{"compound": "BaLi2HfSe3S", "space_group": "#8", "method": "GGA-PBEsol", "B0 [GPa]": 35}
{"compound": "In2Al4N3As3", "space_group": "P3m1", "system": "on the lattice of Ga2Al4N3As3", "method": "optB88-vdW", "density of states within about 0.4 eV of the Fermi energy [states/eV per atom]": 0.092}
{"compound": "LaAgPt2Zn2", "space_group": "#66", "method": "rev-vdW-DF2", "density of states within about 0.4 eV of the Fermi energy [states/eV per atom]": 0.447}
{"compound": "InGaAl2P4", "space_group": "#38", "method": "HSEsol", "calculated energy band gap [eV]": 2.05}
{"compound": "NaTaAs2", "space_group": "I-42d", "method": "PET-MAD-S 1.6 (machine-learned potential)", "ΔHf [eV atom⁻¹]": -0.25}
{"compound": "α-HgS", "system": "(11-20)-plane biaxial strain: +1.6%", "method": "HSE06+D3(BJ)", "calculated direct gap Eg,dir [eV]": 2.258, "ΔE vs. the undeformed cell [meV per atom]": 2.023, "half-trace of the in-plane stress tensor (compression negative) [GPa]": 0.870, "measured": "unstrained HgS (cinnabar (alpha), P3121): band gap 2.1 eV (direct)"}
{"compound": "TiTe2Se", "space_group": "#11", "method": "HSE12", "calculated energy band gap [eV]": 0.00}
{"compound": "CsRbGeCl4", "space_group": "#107", "system": "+2% axial strain along [110] at fixed cross-section", "method": "TASK", "calculated energy band gap [eV]": 2.30}
{"compound": "Mg3CdSe4", "space_group": "Cmmm", "method": "GGA-PBEsol", "remark": "doubtful", "mean electronic dielectric constant ε∞": 7.748, "mean phonon thermal conductivity κph at a temperature of 300 K [W/mK]": 3.160, "isotropic average of the lattice thermal conductivity tensor at 300 K in the absence of isotopic disorder [W/mK]": 3.190, "mean long-wavelength refractive index": 2.784}
{"compound": "Pd4AuSn", "space_group": "#12", "system": "uniaxial strain ε = +0.75% along [001]", "method": "r²SCAN", "longest Au–X distance (X = first-shell neighbor) [Å]": 2.928, "average Poisson strain [%]": -0.283}
{"compound": "SnSi3", "space_group": "#115", "method": "GW (G0W0 from r2SCAN)", "calculated energy band gap [eV]": 0.76}
{"compound": "Sn2CN4", "space_group": "#41", "method": "GGA-PBEsol", "ΔHf [eV atom⁻¹]": 0.28}